Calculated properties

Ru (P63/mmc), solute Al on the (0001) surface, unreconstructed, with the A step (close-packed, with a square microfacet), on the vicinal (01-19) surface with terraces 10.5 Å wide on average, between A and B steps in turn, one Al per 8.1 Å of step by DFT (PBEsol) (remark: not checked against measurements) → binding energy to the step (from its best terrace site to its best step site, positive if it gathers at steps) 0.16 eV, change in the step energy per length (on moving the Al from the terrace to the step) -20 meV/Å, log10 of the ratio of its best step site's occupancy to its best terrace site's (dilute Boltzmann estimate at 25 °C) 2.7, log10 of the ratio of its best step site's occupancy to its best terrace site's (dilute Boltzmann estimate at 200 °C) 1.7, log10 of the ratio of its best step site's occupancy to its best terrace site's (dilute Boltzmann estimate at 400 °C) 1.2
Ni (Fm3̄m), atomic S_ads on the (111) face, close-packed A step (square microfacet), unreconstructed vicinal (557) surface, terrace width 12.0 Å, one S per 7.3 Å of step length by r2SCAN+rVV10 on rescaled PBEsol geometries (remark: not checked against measurements; a single point with large forces left, so relaxing it would change the energy) → binding energy to the step (from its best terrace site to its best step site, positive if it gathers at steps) 0.61 eV, change in the step energy per length (on moving the S from the terrace to the step) -83 meV/Å, log10 of the ratio of its best step site's occupancy to its best terrace site's (dilute Boltzmann estimate at 25 °C) 10.3, log10 of the ratio of its best step site's occupancy to its best terrace site's (dilute Boltzmann estimate at 200 °C) 6.5, log10 of the ratio of its best step site's occupancy to its best terrace site's (dilute Boltzmann estimate at 400 °C) 4.6
Mo (Im3̄m), Mn impurity on the (110) surface, surface: vicinal (5 4 1̄) (no reconstruction), step-edge direction: [11̄1], terrace width: 11.5 Å, coverage: 1 Mn per 8.1 Å of step by RPBE on rescaled PBEsol geometries (remark: not checked against measurements; a single point with large forces left, so relaxing it would change the energy) → binding energy to the step (from its best terrace site to its best step site, positive if it gathers at steps) 0.16 eV, change in the step energy per length (on moving the Mn from the terrace to the step) -20 meV/Å, log10 of the ratio of its best step site's occupancy to its best terrace site's (dilute Boltzmann estimate at 25 °C) 2.7, log10 of the ratio of its best step site's occupancy to its best terrace site's (dilute Boltzmann estimate at 200 °C) 1.7, log10 of the ratio of its best step site's occupancy to its best terrace site's (dilute Boltzmann estimate at 400 °C) 1.2
Ag (Fm3̄m), atomic Cl_ads on the (111) face, close-packed B step (triangular riser) of the non-reconstructed (332) vicinal face, 13.2 Å terrace width, Cl line density 1 per 8.6 Å of step by RPBE on rescaled PBEsol geometries (remark: not checked against measurements) → binding energy to the step (from its best terrace site to its best step site, positive if it gathers at steps) 0.21 eV, change in the step energy per length (on moving the Cl from the terrace to the step) -23 meV/Å, log10 of the ratio of its best step site's occupancy to its best terrace site's (dilute Boltzmann estimate at 25 °C) 3.5, log10 of the ratio of its best step site's occupancy to its best terrace site's (dilute Boltzmann estimate at 200 °C) 2.2, log10 of the ratio of its best step site's occupancy to its best terrace site's (dilute Boltzmann estimate at 400 °C) 1.5
Cu (Fm3̄m), atomic Se_ads on the (111) face, close-packed A step (square microfacet), unreconstructed vicinal (557) surface, terrace width 12.4 Å, one Se per 7.6 Å of step length by r2SCAN+rVV10 on rescaled PBEsol geometries (remark: not checked against measurements) → binding energy to the step (from its best terrace site to its best step site, positive if it gathers at steps) 0.52 eV, change in the step energy per length (on moving the Se from the terrace to the step) -69 meV/Å, log10 of the ratio of its best step site's occupancy to its best terrace site's (dilute Boltzmann estimate at 25 °C) 8.9, log10 of the ratio of its best step site's occupancy to its best terrace site's (dilute Boltzmann estimate at 200 °C) 5.6, log10 of the ratio of its best step site's occupancy to its best terrace site's (dilute Boltzmann estimate at 400 °C) 3.9